r2SCAN meta-GGA predicts that an In atom (bonded to 6 O; 3.99 Å from the defect) at an O vacancy holding two H (charge 0; as two H on metals; the missing O was bonded to 3 In and 1 Zn; nearest metals In at 2.1 Å, In at 2.3 Å, Zn at 2.3 Å, In at 2.4 Å and Zn at 2.9 Å) in amorphous-phase InGaZnO4 (remark: such values missed their lab check, which had only other elements; a learned potential made the glass; includes a lasting rearrangement of the glass) has a ¹¹⁵In C_Q of -194 MHz and a ηQ of 0.73.